First-principles data

[TPSS] ordered Mg2Zn0.5Hg0.5As2 (No. 156), -4.5% uniaxial strain along [0001], other dimensions held: threshold energy for strong absorption (10 per micrometer) = 1.442 eV, optical reflectivity at a wavelength of 589 nm = 43.01 %, refractive index at a wavelength of 589 nm = 4.415, extinction coefficient k at 589 nm = 1.290, refractive index at a wavelength of 193 nm = 0.954, extinction coefficient k at 193 nm = 2.466
[PET-OMat-S (machine-learned potential)] In7PAs4Sb2 (R3m), +4.5% biaxial strain in the (10-10) plane: average volume per atom = 32.9 Å^3/atom
[HSE06] CoMgMnPt (No. 111), +2% biaxial strain in the (100) plane (remark: doubtful: the cells may be in different spin or electronic states, so their differences needn't come from the stated change): spin polarization near the Fermi level = -33.99 %, strain-induced change in total energy = 4.231 meV per atom, half-trace of the in-plane stress tensor (compression negative) = 1.785 GPa
[SevenNet-l3i5 (machine-learned potential)] SnGe4Se5 (C2/m): Hill-averaged shear modulus GH = 31.40 GPa, Young's modulus (Voigt–Reuss–Hill average) = 79.22 GPa, polycrystalline Poisson's ratio ν (Hill average) = 0.261, longitudinal sound velocity vl (polycrystalline) = 4.175 km s⁻¹, aggregate shear-wave velocity VS = 2.373 km s⁻¹, Debye temperature from elastic constants = 272.5 K
[HSE12s] CrAsS2 (C2/m): average volume per atom = 19.2 Å^3/atom
[LDA] NpPd2Si2 (No. 139) (remark: not the ground state): magnetic moment = 0.73 μB per atom
[HSE06] Ca2CuGaTe4 (No. 121): calculated VBM–CBM gap = 1.66 eV
[PBEsol] TaW3Si8 (C2/m), +2.4% shear strain between [001] and [010]: calculated VBM–CBM gap = 0.00 eV